DFT results

r²SCAN predicts that Y3Pd4 (R-3) has a reflectivity (450 nm) of 41 %, a reflectivity (550 nm) of 44 %, a reflectivity (633 nm) of 55 % and a reflectivity (650 nm) of 56 %.
r²SCAN predicts that La8Au2In (C2/m) has a reflectivity (450 nm) of 61 %, a reflectivity (550 nm) of 67 %, a reflectivity (633 nm) of 66 % and a reflectivity (650 nm) of 66 %.
r²SCAN predicts that As4BaPd2Sr (No. 38) has a reflectivity (450 nm) of 32 %, a reflectivity (550 nm) of 46 %, a reflectivity (633 nm) of 55 % and a reflectivity (650 nm) of 55 %.
r²SCAN predicts that B2IrW2 (No. 71) has a reflectivity (450 nm) of 56 %, a reflectivity (550 nm) of 58 %, a reflectivity (633 nm) of 60 % and a reflectivity (650 nm) of 60 %.
r²SCAN gives In4NiPd2Sr (No. 166) a reflectivity (450 nm) of 45 %, a reflectivity (550 nm) of 51 %, a reflectivity (633 nm) of 57 % and a reflectivity (650 nm) of 58 %.
r²SCAN gives Fe6GeIr (No. 123) a reflectivity (450 nm) of 54 %, a reflectivity (550 nm) of 57 %, a reflectivity (633 nm) of 62 % and a reflectivity (650 nm) of 62 %.
r²SCAN predicts that FeMnNZn (No. 160) has a reflectivity (450 nm) of 47 %, a reflectivity (550 nm) of 50 %, a reflectivity (633 nm) of 53 % and a reflectivity (650 nm) of 54 %.
r²SCAN gives Zn6InGa8 (R-3) a reflectivity (450 nm) of 86 %, a reflectivity (550 nm) of 85 %, a reflectivity (633 nm) of 84 % and a reflectivity (650 nm) of 84 %.
r²SCAN predicts that AgAu8Ga2 (No. 12) has a reflectivity (450 nm) of 61 %, a reflectivity (550 nm) of 75 %, a reflectivity (633 nm) of 79 % and a reflectivity (650 nm) of 79 %.
r²SCAN predicts that ScPd2Si2 (Cmc21) has a reflectivity (450 nm) of 43 %, a reflectivity (550 nm) of 48 %, a reflectivity (633 nm) of 52 % and a reflectivity (650 nm) of 52 %.
r²SCAN predicts that Al2Sn2Y (No. 63) has a reflectivity (450 nm) of 72 %, a reflectivity (550 nm) of 71 %, a reflectivity (633 nm) of 73 % and a reflectivity (650 nm) of 74 %.
r²SCAN predicts that Au4La3Zn7 (No. 12) has a reflectivity (450 nm) of 57 %, a reflectivity (550 nm) of 64 %, a reflectivity (633 nm) of 64 % and a reflectivity (650 nm) of 64 %.
r²SCAN predicts that Sr2MgIr4Sb3 (P-4m2) has a reflectivity (450 nm) of 44 %, a reflectivity (550 nm) of 55 %, a reflectivity (633 nm) of 50 % and a reflectivity (650 nm) of 51 %.
r²SCAN gives Al2InPdSc4 (No. 166) a reflectivity (450 nm) of 42 %, a reflectivity (550 nm) of 50 %, a reflectivity (633 nm) of 50 % and a reflectivity (650 nm) of 50 %.
r²SCAN predicts that Zr2AlSi (P21/m) has a reflectivity (450 nm) of 47 %, a reflectivity (550 nm) of 47 %, a reflectivity (633 nm) of 48 % and a reflectivity (650 nm) of 48 %.
r²SCAN predicts that Mg2Rh4AlGe (P4/mmm) has a reflectivity (450 nm) of 49 %, a reflectivity (550 nm) of 50 %, a reflectivity (633 nm) of 52 % and a reflectivity (650 nm) of 53 %.
r²SCAN gives Ba3Ir4Si16 (No. 139) a reflectivity (450 nm) of 41 %, a reflectivity (550 nm) of 47 %, a reflectivity (633 nm) of 50 % and a reflectivity (650 nm) of 51 %.
r²SCAN+U gives Cu3F6Na (No. 65) a reflectivity (450 nm) of 5 %, a reflectivity (550 nm) of 7 %, a reflectivity (633 nm) of 6 % and a reflectivity (650 nm) of 5 %.
r²SCAN predicts that Ir6Zn5Zr (No. 65) has a reflectivity (450 nm) of 47 %, a reflectivity (550 nm) of 46 %, a reflectivity (633 nm) of 47 % and a reflectivity (650 nm) of 47 %.
r²SCAN predicts that OPtSc3 (No. 63) has a reflectivity (450 nm) of 31 %, a reflectivity (550 nm) of 48 %, a reflectivity (633 nm) of 51 % and a reflectivity (650 nm) of 51 %.
r²SCAN predicts that Au5Cu (No. 123) has a reflectivity (450 nm) of 47 %, a reflectivity (550 nm) of 58 %, a reflectivity (633 nm) of 77 % and a reflectivity (650 nm) of 81 %.
r²SCAN gives Sr2Au5Al (I4mm) a reflectivity (450 nm) of 70 %, a reflectivity (550 nm) of 68 %, a reflectivity (633 nm) of 61 % and a reflectivity (650 nm) of 59 %.
r²SCAN predicts that Al2CoSr (No. 63) has a reflectivity (450 nm) of 38 %, a reflectivity (550 nm) of 44 %, a reflectivity (633 nm) of 54 % and a reflectivity (650 nm) of 56 %.
r²SCAN predicts that MgSi2Yb2 (No. 127) has a reflectivity (450 nm) of 43 %, a reflectivity (550 nm) of 41 %, a reflectivity (633 nm) of 39 % and a reflectivity (650 nm) of 39 %.
r²SCAN predicts that Mo2NbW5 (No. 139) has a reflectivity (450 nm) of 55 %, a reflectivity (550 nm) of 57 %, a reflectivity (633 nm) of 59 % and a reflectivity (650 nm) of 59 %.
r²SCAN predicts that FeTi2V (No. 123) has a reflectivity (450 nm) of 53 %, a reflectivity (550 nm) of 54 %, a reflectivity (633 nm) of 56 % and a reflectivity (650 nm) of 57 %.
r²SCAN predicts that Cu4TiZn3 (No. 123) has a reflectivity (450 nm) of 54 %, a reflectivity (550 nm) of 51 %, a reflectivity (633 nm) of 51 % and a reflectivity (650 nm) of 51 %.
r²SCAN gives AuBaPdSn2 (No. 129) a reflectivity (450 nm) of 43 %, a reflectivity (550 nm) of 53 %, a reflectivity (633 nm) of 60 % and a reflectivity (650 nm) of 60 %.
r²SCAN gives Bi2NiZr4 (No. 140) a reflectivity (450 nm) of 42 %, a reflectivity (550 nm) of 47 %, a reflectivity (633 nm) of 46 % and a reflectivity (650 nm) of 46 %.
r²SCAN predicts that SrCa5Cd4 (P4/mmm) has a reflectivity (450 nm) of 51 %, a reflectivity (550 nm) of 54 %, a reflectivity (633 nm) of 62 % and a reflectivity (650 nm) of 64 %.
r²SCAN predicts that Sr3Ni2In3 (C2/m) has a reflectivity (450 nm) of 52 %, a reflectivity (550 nm) of 55 %, a reflectivity (633 nm) of 54 % and a reflectivity (650 nm) of 55 %.
r²SCAN gives InPd3Sn2 (No. 63) a reflectivity (450 nm) of 59 %, a reflectivity (550 nm) of 59 %, a reflectivity (633 nm) of 62 % and a reflectivity (650 nm) of 63 %.